## cubic Cr₄CH₃ (space group Pm3̄m), double counting: fixed, bands: pbesol, kelvin: 600
PBEsol+DMFT at 600 K with a fixed double counting, paramagnetic results
DMFT bandgap Eg in the PM phase: 0.0 eV
DMFT mass enhancement: 1.64
Sommerfeld coefficient γ per formula unit from DMFT: 22.7 mJ/(mol K²)
largest screened local moment along one axis from paramagnetic DMFT: 0.90 μ_B
maximum DMFT instantaneous local moment √⟨m_z²⟩: 2.34 μ_B

## hexagonal V₃Se₄ (space group P6₃/m), double counting: fixed, bands: r2scan, kelvin: 600
r²SCAN+DMFT at 600 K with a fixed double counting, paramagnetic results
DMFT bandgap Eg in the PM phase: 0.0 eV
largest screened local moment along one axis from paramagnetic DMFT: 1.92 μ_B
maximum DMFT instantaneous local moment √⟨m_z²⟩: 2.45 μ_B

## Th2FeC2 (space group I4/mmm), double counting: fixed, bands: pbesol, kelvin: 600
PBEsol+DMFT at 600 K with a fixed double counting, paramagnetic results
DMFT bandgap Eg in the PM phase: 0.0 eV
largest screened local moment along one axis from paramagnetic DMFT: 2.11 μ_B
maximum DMFT instantaneous local moment √⟨m_z²⟩: 2.49 μ_B

## orthorhombic Fe₂PdSb₆ (space group Pnnm), double counting: fixed, bands: r2scan, kelvin: 600
r²SCAN+DMFT at 600 K with a fixed double counting, paramagnetic results
DMFT bandgap Eg in the PM phase: 0.0 eV
largest screened local moment along one axis from paramagnetic DMFT: 0.69 μ_B
maximum DMFT instantaneous local moment √⟨m_z²⟩: 1.72 μ_B

## cubic Co₇Si (space group Im3̄m), double counting: fixed, bands: pbesol, kelvin: 600
PBEsol+DMFT at 600 K with a fixed double counting, paramagnetic results
DMFT bandgap Eg in the PM phase: 0.0 eV
DMFT mass enhancement: 3.08
Sommerfeld coefficient γ per formula unit from DMFT: 282.0 mJ/(mol K²)
largest screened local moment along one axis from paramagnetic DMFT: 1.32 μ_B
maximum DMFT instantaneous local moment √⟨m_z²⟩: 1.77 μ_B

## TaMn (space group Pm-3m)
PBEsol+DMFT at 600 K with a fixed double counting, paramagnetic results
DMFT bandgap Eg in the PM phase: 0.0 eV
DMFT mass enhancement: 1.17
Sommerfeld coefficient γ per formula unit from DMFT: 1.3 mJ/(mol K²)
maximum DMFT instantaneous local moment √⟨m_z²⟩: 1.75 μ_B
largest screened local moment along one axis from paramagnetic DMFT: 0.06 μ_B

## trigonal CuTiS₂ (space group P3m1), double counting: fixed, bands: r2scan, kelvin: 600
r²SCAN+DMFT at 600 K with a fixed double counting, paramagnetic results
DMFT bandgap Eg in the PM phase: 0.0 eV
largest screened local moment along one axis from paramagnetic DMFT: 0.50 μ_B
maximum DMFT instantaneous local moment √⟨m_z²⟩: 1.56 μ_B

## hexagonal VCo₃Pd₂ (space group P6̄2m), j: 0.0, double counting: fixed, bands: pbesol, kelvin: 600
PBEsol+DMFT at 600 K with J = 0 eV and a fixed double counting, paramagnetic results
DMFT bandgap Eg in the PM phase: 0.0 eV
DMFT mass enhancement: 1.53
Sommerfeld coefficient γ per formula unit from DMFT: 31.3 mJ/(mol K²)
largest screened local moment along one axis from paramagnetic DMFT: 0.23 μ_B
maximum DMFT instantaneous local moment √⟨m_z²⟩: 1.59 μ_B

## orthorhombic Co₃Si (space group Cmcm), double counting: fixed, bands: pbesol, kelvin: 600
PBEsol+DMFT at 600 K with a fixed double counting, paramagnetic results
DMFT bandgap Eg in the PM phase: 0.0 eV
DMFT mass enhancement: 1.93
Sommerfeld coefficient γ per formula unit from DMFT: 44.0 mJ/(mol K²)
largest screened local moment along one axis from paramagnetic DMFT: 0.79 μ_B
maximum DMFT instantaneous local moment √⟨m_z²⟩: 1.58 μ_B
experimental value: Co3Si (phase not stated): band gap = 0 eV (metallic, no gap)

## YFe2SiC (space group Cmcm), double counting: fixed, bands: pbesol, kelvin: 600
PBEsol+DMFT at 600 K with a fixed double counting, paramagnetic results
DMFT bandgap Eg in the PM phase: 0.0 eV
DMFT mass enhancement: 1.90
Sommerfeld coefficient γ per formula unit from DMFT: 36.2 mJ/(mol K²)
largest screened local moment along one axis from paramagnetic DMFT: 0.67 μ_B
maximum DMFT instantaneous local moment √⟨m_z²⟩: 1.84 μ_B
experimental value: YFe2SiC (Cmcm): band gap = 0 eV (a metal, no gap)

## rhombohedral Zr₂Mn₃Be₁₄ (space group R3̄m), double counting: fixed, kelvin: 600
PBEsol+DMFT at 600 K with a fixed double counting, paramagnetic results
DMFT bandgap Eg in the PM phase: 0.0 eV
DMFT mass enhancement: 1.70
Sommerfeld coefficient γ per formula unit from DMFT: 40.6 mJ/(mol K²)
largest screened local moment along one axis from paramagnetic DMFT: 0.90 μ_B
maximum DMFT instantaneous local moment √⟨m_z²⟩: 2.10 μ_B

## Ba2Fe3PdGe4 (space group P42/mcm), double counting: fixed, bands: r2scan, kelvin: 600
r²SCAN+DMFT at 600 K with a fixed double counting, paramagnetic results
DMFT bandgap Eg in the PM phase: 0.0 eV
largest screened local moment along one axis from paramagnetic DMFT: 1.06 μ_B
maximum DMFT instantaneous local moment √⟨m_z²⟩: 2.07 μ_B

## orthorhombic MoCrSi (space group Pnma), double counting: fixed, bands: r2scan, kelvin: 600
r²SCAN+DMFT at 600 K with a fixed double counting, paramagnetic results
DMFT bandgap Eg in the PM phase: 0.0 eV
DMFT mass enhancement: 1.42
Sommerfeld coefficient γ per formula unit from DMFT: 12.3 mJ/(mol K²)
largest screened local moment along one axis from paramagnetic DMFT: 0.60 μ_B
maximum DMFT instantaneous local moment √⟨m_z²⟩: 2.01 μ_B

## tetragonal Cr₃Mn₂ (space group I4/mmm), u: 5.5, double counting: fixed, bands: r2scan, kelvin: 600
r²SCAN+DMFT at 600 K with U = 5.5 eV and a fixed double counting, paramagnetic results
DMFT bandgap Eg in the PM phase: 0.0 eV
largest screened local moment along one axis from paramagnetic DMFT: 1.16 μ_B
maximum DMFT instantaneous local moment √⟨m_z²⟩: 2.44 μ_B

## TaMoMn4 (space group F-43m), double counting: fixed, bands: pbesol, kelvin: 600
PBEsol+DMFT at 600 K with a fixed double counting, paramagnetic results
DMFT bandgap Eg in the PM phase: 0.0 eV
DMFT mass enhancement: 2.18
Sommerfeld coefficient γ per formula unit from DMFT: 70.2 mJ/(mol K²)
largest screened local moment along one axis from paramagnetic DMFT: 1.14 μ_B
maximum DMFT instantaneous local moment √⟨m_z²⟩: 2.36 μ_B

## tetragonal Cu₉Co₈Se₁₆ (space group I4̄2m), double counting: fixed, bands: pbesol, kelvin: 600
PBEsol+DMFT at 600 K with a fixed double counting, paramagnetic results
DMFT bandgap Eg in the PM phase: 0.0 eV
DMFT mass enhancement: 1.87
Sommerfeld coefficient γ per formula unit from DMFT: 144.4 mJ/(mol K²)
largest screened local moment along one axis from paramagnetic DMFT: 0.94 μ_B
maximum DMFT instantaneous local moment √⟨m_z²⟩: 1.71 μ_B